low-density amorphous SiO$_{2}$, one He atom, at one cell's lowest site, centred 3.08 Å from the nearest atom of the undisturbed glass, closest contact He to O 3.09 Å; PBE0-D3(BJ) on r²SCAN+rVV10 geometries (remark: not checked against measurements; the glass is a bond-switching model); solution energy (from the free gas, negative if bound): -0.04 eV